A substitutional S dopant complexed with a substitutional Se dopant (S_Si–Se_Si) in Si (elemental silicon) (charge +2, C3v symmetry) was studied in PBEsol at r²SCAN's lattice, where its S–Si separation averaged over 3 neighbours of the defect's sulfur atom (64-site supercell, single-k-point sampling) equals 2.286 angstrom.